We ran harmonic transition-state theory on rev-vdW-DF2 on H transfer from adsorbed CH₃C(CH₃)N to the Ni/Si-terminated NiSi(010) surface (unit cell with b < a < c) to give CH₃C(CH₂)N* and H* (remark: this method missed its lab check on barriers) and found that its log10 of the rate constant of the forward reaction in s⁻¹ at 200 °C is 5.1, its log10 of the rate constant of the forward reaction in s⁻¹ at 300 °C is 6.3, its log10 of the rate constant of the forward reaction in s⁻¹ at 400 °C is 7.1 and its log₁₀(k_−1/s⁻¹), reverse step, per site with θ = 1 for each reacting adsorbate, T = 300 °C is 5.8.
We ran LAK on r²SCAN geometries on an O atom (bonded to 1 In and 3 Zn; 3.34 Å from the defect) at an O vacancy (charge 0; the missing O was bonded to 1 In and 3 Zn; nearest metals Zn at 1.5 Å, Zn at 1.7 Å, Zn at 1.8 Å, In at 2.8 Å and In at 2.9 Å) in amorphous indium zinc oxide with an atomic In:Zn ratio of 1:2 (remark: such values missed their lab check; a learned potential made the glass) and found that its C_Q (e²qQ/h) of ¹⁷O is -2.02 MHz.
When the band of the symmetric C-H stretch of CH3 bonded to N (2 modes per cell) at the reacting site after the step SiMe3(NMe2) → SiMe3* + NMe2* on bare α-quartz SiO₂(0001), closed by siloxane bridges (computational cell 1.4 nm² in area) is calculated with GGA-PBEsol (remark: such values missed their lab check in r2SCAN+rVV10; the product may have lower forms), the intensity-weighted ⟨ν̃_harm⟩ is 2902 cm⁻¹.
When a bilayer of SnSSe (S-Sn-Se from the bottom) on SnS2 in AbC BcA stacking (sites lettered from the bottom, anions in capitals, strained to a common lattice) is calculated with HSE06-D3(BJ) on r²SCAN+rVV10 geometries (remark: not checked against measurements), the ΔV (top vacuum − bottom vacuum) is 318.4 mV.
We ran r²SCAN on a Ga atom (bonded to 4 O; 3.30 Å from the defect) at interstitial H (charge -1; as H on metal; nearest metals Ga at 1.6 Å, Ga at 2.3 Å, Ga at 2.4 Å, Ga at 2.9 Å and In at 3.2 Å) in amorphous In-Ga oxide (In:Ga = 1:5) (remark: such values missed their lab check; a learned potential made the glass; usually not the lowest form at this charge) and found that its gallium-71 quadrupolar coupling C_Q is 15.4 MHz and its quadrupolar asymmetry parameter ηQ is 0.76.
When a Pb dopant on an Al site (Pb_Al) in ordered AlSb₀.₇₅As₀.₂₅ (P4̄3m) (atomically ordered alloy) is calculated with DD-RSH-CAM (remark: this method missed its lab check on levels), the zero-phonon line for hole capture in charge state 0 is 1.06 eV, the reorganization energy for hole capture by the q = 0 defect is 0.15 eV, the ⟨ħω⟩ (h⁺ capture, initial q = 0) is 24 meV, the S (Huang–Rhys, lower bound) for h⁺ capture at q = 0 is 6.3, the classical activation energy for non-radiative capture of a hole by the defect with charge 0 is 1.37 eV and the luminescence peak if a centre of charge 0 captures a hole radiatively is 0.91 eV.
We ran HSE06 (partly with r²SCAN force constants) + T-matrix and Boltzmann transport on an In dopant on a Zr site (In_Zr) in monoclinic zirconia (P2₁/c) (charge state -1, free-carrier scattering neglected, defect concentration 1×10²⁰ cm⁻³, lattice parameters a < b < c) (remark: the same calculation in r2SCAN missed its lab check on dopants that give free carriers; the defect's scattering is probably a little low; the host's anharmonic force constants fit less well than usual) and found that its κL along b at room temperature is 10.9 W/(m·K).
We ran GGA-PBEsol on a single Ni adatom on Au(111) with both in-plane lattice constants reduced by 3% (remark: not checked against measurements; the adatom is metastable, as it's lower once it enters or rearranges the surface) and found that its lowest-barrier direction's hop activation energy is 0.100 eV.